Calculated properties

DFT-r2SCAN run on Cd₄Hg₃SeTe₆ (P1), As_Te (site 3 of 6), 1 out of 12 finished: ΔE_sub = 1.3 eV
r²SCAN+SOC run on Sc₄Ir₇Ge₆ (Im-3m), W_Sc, 1 out of 8 finished: ΔE_sub = 4.3 eV
DFT (LDA) run on Sb₂Se (P-3m1), Ge_Sb (site 3 of 3), 1 out of 24 (remark: doubtful: it includes the strain energy of another functional's geometry) finished: ΔE_sub = 0.4 eV
PET-OMat-S (machine-learned potential) run on BaCaCuAl (R3m), Zn_Al, 1 out of 7 finished: ΔE_sub = -0.1 eV
r²SCAN+rVV10 run on Nb₂TiVO₈ (Imm2), F_O (site 1 of 4), 1 out of 24 (remark: doubtful: it includes the strain energy of another functional's geometry) finished: ΔE_sub = -0.2 eV
r²SCAN-L run on HMnNiO₃ (Cmc2₁), Au_Mn, 1 out of 4 (remark: doubtful: it includes the strain energy of another functional's geometry) finished: ΔE_sub = 4.7 eV
optPBE-vdW run on barium disilicide (C2/m), Ga_Si (site 2 of 2), 1 out of 16 (remark: doubtful: it includes the strain energy of another functional's geometry) finished: ΔE_sub = -0.4 eV
DFT-r2SCAN run on RbVN₂ (Fd-3m), P_N, 1 out of 16 (remark: doubtful: the cell's symmetry or starting geometry may have kept it from a lower structure) finished: ΔE_sub = 1.6 eV